Simulation summary

CaPdPtGe2 (I-4m2) by GGA-PBEsol => formation energy per atom -0.76 eV/atom